Computed values

1. CaPd2Al in R-3m: r²SCAN Pd 4d electron count per atom (filled states) 9.5, band center ε_4d − E_F of occupied Pd states -3.26 eV, Al 3p electron count per atom (filled states) 2.3, band center ε_3p − E_F of occupied Al states -2.92 eV
2. As3 Fe2 P1 in Pm, no. 6: r²SCAN Fe 3d electron count per atom (filled states) 7.0, mean energy of the filled iron 3d states measured from the valence band edge -1.49 eV, As 4s electron count per atom (filled states) 1.7, mean energy of the filled arsenic 4s states measured from the valence band edge -10.88 eV, As 4p electron count per atom (filled states) 3.4, mean energy of the filled arsenic 4p states measured from the valence band edge -3.57 eV
3. TlNCl in Immm: r2SCAN+rVV10 Tl 6s electron count per atom (filled states) 1.9, mean energy of the filled thallium 6s states measured from the valence band edge -3.06 eV, Tl 6p electron count per atom (filled states) 0.6, mean energy of the filled thallium 6p states measured from the valence band edge -1.97 eV, N 2p electron count per atom (filled states) 3.0, mean energy of the filled nitrogen 2p states measured from the valence band edge -6.16 eV
4. Ba4RhAu intermetallic in P21/c, no. 14: r²SCAN Ba 5p electron count per atom (filled states) 6.0, band center ε_5p − E_F of occupied Ba states -14.13 eV, Rh 4d electron count per atom (filled states) 9.1, band center ε_4d − E_F of occupied Rh states -1.68 eV, Au 5d electron count per atom (filled states) 9.8, band center ε_5d − E_F of occupied Au states -4.76 eV